{"formula": "amorphous Ta₂O₅ surface bearing 4.7 OH groups per nm²", "case": "reaction O-H* + MoCl5 → O-MoCl4* + HCl at a full inhibitor layer of acetylacetone (enol) (bound by Hacac + OH* → C5H7O2* + H2O; 3.1 per nm²), 1.27 nm² cell, gas at 10 Pa", "xc": "transition-state theory on optB88-vdW//r2SCAN+rVV10", "remark": "not checked against measurements; one patch of a glass that a learned potential made; the slab has a lower form; with estimated vibrations", "log10 of the net rate per site in s⁻¹, ignoring competing reactions (250 °C)": -1.9, "log10 of the net rate per site in s⁻¹, ignoring competing reactions (400 °C)": -1.5, "log10 of the net rate per site in s⁻¹, ignoring competing reactions (550 °C)": -1.3}